1. HfMoN<sub>2</sub> (hafnium molybdenum nitride) (space group P-6m2, hexagonal), (11-20) facet, 3.6 Å film: PET-OMAD-S (machine-learned potential) surface energy 1.5 J/m²
2. InGa2As3 (space group Cmc21), (110) surface, 8.0 Å film: GGA-PBEsol surface energy 0.5 J/m²
3. SrAg2Sn2 (space group I4/mmm), (100) surface, 4.6 Å film: GGA-PBE surface energy 0.6 J/m²
4. Na<sub>2</sub>CdCl<sub>4</sub> (sodium cadmium chloride) (space group Pbam, orthorhombic), (010) facet, 17.7 Å film: PET-MAD-S 1.6 (machine-learned potential) surface energy 0.3 J/m²
5. AsGaInSb (11-20) (space group P3m1, trigonal), 4.3 Å film: r²SCAN (remark: doubtful: it includes the strain energy of another functional's geometry) surface energy 0.3 J/m²
6. AsGePZn (11-20) (space group R3m, rhombohedral), 6.0 Å film: PET-OMat-S (machine-learned potential) surface energy 0.5 J/m²
7. α-quartz O<sub>2</sub>Si (0001) (space group P3<sub>2</sub>21, trigonal), 12.7 Å film: rigid-ion Morse (force field) surface energy 2.6 J/m² [measured: O2Si (quartz, P3121): mean surface energy = 0.78 J/m² (powder)]
8. Pb<sub>4</sub>S<sub>2</sub>SeTe (100) (space group C2/m, monoclinic), 14.1 Å film: PET-OMat-S (machine-learned potential) surface energy 0.4 J/m²
9. FeSb (space group P63/mmc), (10-10) surface, 10.3 Å film: CHGNet 0.3.0 (machine-learned potential) surface energy 0.6 J/m²
10. W (110) (space group Im-3m, cubic), 6.7 Å film: PET-OMat-S (machine-learned potential) surface energy 3.2 J/m² [measured: W (Im-3m): mean surface energy = 2.9 J/m² (crystal-vapor)]
11. ordered NbAs<sub>0.5</sub>P<sub>0.5</sub> (010) (space group Imm2, orthorhombic), 6.8 Å film: revPBE (remark: doubtful: it includes the strain energy of another functional's geometry) surface energy 2.2 J/m²
12. RuCoAl4 (space group R-3m), (11-20) surface, 4.0 Å film: GGA-PBEsol surface energy 1.6 J/m²
13. HfWO4 (space group P4/mmm), (101) surface, 11.4 Å film: GGA-PBE (remark: doubtful: it includes the strain energy of another functional's geometry) surface energy 0.8 J/m²
14. CoAg (space group P-6m2), (11-20) surface, 9.5 Å film: EAM (force field) surface energy 1.2 J/m²
15. O<sub>2</sub>Ti (anatase), (110) facet, 4.0 Å film: Buckingham (force field) surface energy 2.2 J/m² [measured: O2Ti (anatase, I41/amd): mean surface energy = 0.7 J/m²]
16. ordered Sc<sub>0.5</sub>Ga<sub>0.5</sub>N (11-20) (space group R-3m, rhombohedral), 4.6 Å film: LDA surface energy 2.8 J/m²
17. intermetallic RhAuPb<sub>4</sub> (100) (space group I422, tetragonal), 7.1 Å film: GGA-PBE surface energy 0.4 J/m²
18. Nb<sub>2</sub>N<sub>3</sub> (niobium nitride) (space group P-3m1, trigonal), (10-10) facet, 10.4 Å film: r²SCAN surface energy 2.1 J/m²
19. Ni3Sn (space group P63/mmc), (0001) surface, 6.3 Å film: PET-OMat-S (machine-learned potential) surface energy 1.4 J/m²
20. ordered Sn<sub>0.5</sub>Si<sub>0.5</sub>O<sub>2</sub> (010) (space group Pc, monoclinic), 5.3 Å film: GGA-PBEsol surface energy 0.6 J/m²
21. halite (ClNa), (110) facet, 15.8 Å film: GGA-PBE (remark: doubtful: it includes the strain energy of another functional's geometry) surface energy 0.3 J/m² [measured: ClNa (Fm-3m): surface energy = 0.3 J/m² (single crystal)]
22. ZrCuInBi (space group P4/nmm), (100) surface, 4.2 Å film: MACE-MPA-0 (machine-learned potential) surface energy 0.5 J/m²
23. Y<sub>2</sub>Sc<sub>2</sub>Si<sub>3</sub> (yttrium scandium silicide) (space group P-6m2, hexagonal), (11-20) facet, 7.1 Å film: r²SCAN surface energy 1.1 J/m²
24. intermetallic NiCu<sub>5</sub> (010) (space group C2/m, monoclinic), 11.3 Å film: EAM (force field) surface energy 2.3 J/m²